Y2TaNbO8 (space group C2)
functional: PBE
unit-cell edge length a: 7.069 Å
unit-cell parameter b: 11.08 Å
lattice constant c: 5.105 Å

cadmium(II) selenide (CdSe), (110)-oriented slab, about 13 Å thick, with tellurium in place of the outermost selenium
functional: LDA
ionization energy: 5.47 eV